Compound	Space group	Case	Functional	Remark	Result	measured
MgAl2Se4	I-42m	-1.5% isotropic strain within the (001) plane	DD-r2SCANH	-	calculated bandgap 3.84 eV	-
InPS	P21/m	-	PET-OMat-S (machine-learned potential)	-	ΔE_f -0.26 eV/atom	-
SrRuIrAs2	I-4m2	-	HSE06 hybrid DFT	without LO-TO splitting	top zone-centre optical mode 265 cm^-1	-
UNI	P4/nmm	-	vdW-DF2	-	largest atomic spin magnetic moment 1.988 μB	-
ordered In1.75Al0.25NP	P3m1	-	DFT (PBEsol)	-	ΔE_f 0.02 eV/atom	-
ordered AgBr0.5I1.5	Pm	-	rVV10	-	average volume per atom 33.1 A^3/atom	-
SrPt3P	P4mm	-	DFT (PBEsol)	-	lowest optical phonon frequency at Γ (imaginary shown as negative) 82.49 cm^-1; phonon resistivity ρ_ph perpendicular to c at room temperature 44.85 uOhm cm; ρ_ph(300 K) along c 22.45 uOhm cm; λ_ep 0.906; electronic MFP λ_e (T = 300 K) 5.008 nm	-
ordered AgCl0.75Br0.25	I-42m	under uniaxial strain of +1.5% in the [001] direction, other dimensions fixed	HISS	-	calculated smallest direct gap 3.252 eV	-
NbC	Pm-3m	-	DFT-LDA	-	density of states within about 0.2 eV of the Fermi energy 1.017 states/eV per atom	-
In2GeS	I-42d	-	DFT (PBEsol)	-	average volume per atom 27.5 A^3/atom	-
La2ScSnN	P4/mmm	-	TM	doubtful: the average over energy may be far from the value at the Fermi level itself, and can even change the other way	density of states within about 0.2 eV of the Fermi energy 0.889 states/eV per atom	-
CdB2O4	Cccm	uniaxially strained by +0.8% along [100]	r2SCAN+D3(BJ)-ATM	-	average volume per atom 9.4 A^3/atom	-
V2TiWS8	Pmm2	-	r2SCAN+D3(BJ)	-	ΔE_f -1.13 eV/atom	-
CrCoPt2	P4/mmm	-	HISS	doubtful: the cell isn't fully relaxed	calculated bandgap 0.00 eV	-
ZnCN2	I-42d	uniaxially strained by -0.5% along [110]	DFT (PBEsol)	without LO-TO splitting	top zone-centre optical mode 2091 cm^-1	-
TaTiGe	P-62m	-	DFT (PBEsol)	-	average volume per atom 16.0 A^3/atom	-
BaAgGaGe2	I-4m2	-	DFT (PBEsol)	-	lowest optical phonon frequency at Γ (imaginary shown as negative) -27.65 cm^-1	-
PbZnSe2	R3m	-	DFT-LDA	without LO-TO splitting	top zone-centre optical mode 216 cm^-1	-
RbBe2BO3F2	R32	-	DFT (PBEsol)	-	lowest optical phonon frequency at Γ (imaginary shown as negative) 72.62 cm^-1; average high-frequency dielectric constant 2.250; long-wavelength refractive index n_∞ averaged over polarisation directions 1.500; optical anisotropy Δn (n_e − n_o) -0.081	size of the birefringence = 0.08 (single crystal, at 200 nm)
ordered Ga0.4Al0.6P0.4Sb0.6	R3m	P = 3 GPa	DFT (PBEsol)	-	lowest optical phonon frequency at Γ (imaginary shown as negative) 33.12 cm^-1	-
PbHgSTe	Cm	-	DFT-LDA	-	average volume per atom 26.9 A^3/atom	-
Cu2CdSiS2Se2	Fmm2	-	mBEEF	-	average volume per atom 20.9 A^3/atom	-
MgLa4Al	P4/mmm	-	r2SCAN meta-GGA	-	calculated density 5.285 g/cc; mean distance to the closest neighbouring atom 3.354 angstrom; cell parameter a 4.013 angstrom; unit-cell edge length c 11.84 angstrom; average distance from the Al site to its 8 nearest neighbors 3.285 angstrom	-
CrAu5	Pmmm	-	PET-OMat-S (machine-learned potential)	-	ΔE_f 0.01 eV/atom	-